Simulation summary

[r2SCAN+rVV10 with HSE06 band edges] single-layer hafnium disulfide/zirconium silicon telluride interface (remark: this method failed a lab check: a barrier's change between two contacts, against spectra): n-type SBH = 0.29 eV, p-type SBH = 1.763 eV
[r2SCAN+rVV10 with HSE06 band edges] P-62m TaN(10-11) on I4mm BaSrTi2O6(100) [perovskite (110)] (remark: this method failed a lab check: a barrier's change between two metals on one substrate): n-type SBH = 0.03 eV, p-type SBH = 3.28 eV